AsH3 on clean AlN(10-10), coverage 1.08 per nm², reacted: split into AsH2 (on Al) and H (on N), 1 As-H bond opened | HSE06-D3//r2SCAN+rVV10 (remark: not checked against measurements; other products may be lower) | reactive adsorption energy E_ads vs. gas-phase adsorbate (more negative = stronger binding) -2.37 eV
acetylacetone (enol) adsorbed on β-Si3N4(10-10) with 4.5 NH2 and 4.5 NH per nm², coverage 0.76 per nm², reacted: split into C5H7O2 (unbound) and H (on N), 1 O-H bond opened | r2SCAN+rVV10 (remark: not checked against measurements; other products may be lower) | reactive adsorption energy E_ads vs. gas-phase adsorbate (more negative = stronger binding) -1.07 eV
Sn(NMe2)4 adsorbed on Ge(100)-(2×1), with one OH and one H on each dimer, and every OH on the same side of the row, coverage 0.78 per nm², reacted: SnC8H25N4O (with OH from the surface, on Ge) | r2SCAN+rVV10 (remark: not checked against measurements; other products may be lower) | reactive adsorption energy E_ads vs. gas-phase adsorbate (more negative = stronger binding) -1.42 eV
SiH2(NEt2)2 adsorbed on W(110), with half a layer of O in threefold hollows (2×1), coverage 0.59 per nm², reacted: split into SiC8H21N2 (on W) and H (on W), 1 Si-H bond opened | r2SCAN+rVV10 (remark: not checked against measurements; other products may be lower) | reactive adsorption energy E_ads vs. gas-phase adsorbate (more negative = stronger binding) -2.27 eV